{"compound": "TiCu intermetallic", "space_group": "Pnma", "system": "(100) facet, 5.2 Å film", "method": "r2SCAN meta-GGA", "vacuum work function [eV]": 3.45}
{"compound": "ordered In0.5Al0.5N", "space_group": "P3m1", "system": "(11-20) facet, 6.7 Å film", "expt.": "In0.5Al0.5N (alloy, wurtzite, P63mc): optical gap = 2.56 eV (film, sputtered on sapphire, degenerate n-type 10^20-10^21 cm-3, Burstein-Moss shifted)", "method": "HSE06 hybrid DFT", "theoretical bandgap energy [eV]": 2.13}